Simulation summary

Crystal, Case, Functional, Remark, Result
"α-quartz SiO2(10-10) with 7.6 vicinal silanols per nm², after adsorbing 4.6 HCl per nm²", "reaction HCl(g) → HCl(surface, split or whole), 1.31 nm² cell", (RPA+rSE)@PBEsol//r2SCAN+rVV10, not checked against measurements, average reaction energy from zero to this coverage -0.37 eV
initially clean Si(100)-p(2×2) with buckled dimers after adsorption of 5.1 HBr molecules per nm², "reaction HBr(g) → HBr(surface, split or whole), 1.18 nm² supercell", HSE06//r2SCAN+rVV10, "r2SCAN+rVV10 missed its lab check on metals; a rebuilt layer, which a real surface needn't reach", mean differential reaction energy over the coverage step from 3.4 per nm² to this coverage -0.63 eV
18.8 O per nm² adsorbed on Ge(100)-(2×1) with both atoms of every dimer singly capped by Cl, "reaction O(g) → O(surface), 1.28 nm² supercell", HSE06//r2SCAN+rVV10, "r2SCAN+rVV10 missed its lab check on metals; a rebuilt layer, which a real surface needn't reach", average reaction energy from zero to this coverage -5.09 eV
"initially bare Nb(110), after adsorbing 9.8 H per nm²", "reaction 1/2 H2(g) → H(surface), 0.92 nm² cell", r2SCAN+rVV10, this method missed its lab check, average reaction energy from zero to this coverage -1.07 eV; mean differential reaction energy over the coverage step from 6.5 per nm² to this coverage -1.02 eV